## Gd2MgZrO6 (P2_1/c)
r2SCAN, with HSE06's ε∞ results
highest vibration at Γ, with the longitudinal shift: 682 cm⁻¹

## E-type Gd2Si2O7 (Pnma)
r2SCAN, with HSE06's ε∞ results
highest vibration at Γ, with the longitudinal shift: 1070 cm⁻¹